DFT results

Si: the Si(001) surface with 1 B, 1 P, 1 Si and 1 H added, structure a516a5 by PBEsol → energy from the start -0.20 eV
SiC: 4H-SiC with 1 C and 2 N added, structure f96e6e by r²SCAN → energy from the start -2.56 eV